First-principles data

[DFT-r2SCAN] orthorhombic Ca₈Zn₂Al (Immm, orthorhombic): L* value = 81, CIELAB a* = 5, b* value = 5, CIELAB chroma = 7
[DFT-r2SCAN] tetragonal CuAuZn (I4mm, tetragonal): L* value = 91, CIELAB a* = -2, b* value = 25, CIELAB chroma = 25
[DFT-r2SCAN] tetragonal Sr₂Ni₄InGe₃ (P-4m2, tetragonal): L* value = 79, CIELAB a* = 2, b* value = 13, CIELAB chroma = 13
[DFT-r2SCAN] orthorhombic ScPd₆Zn₅ (Cmmm, orthorhombic): L* value = 77, CIELAB a* = 3, b* value = 2, CIELAB chroma = 4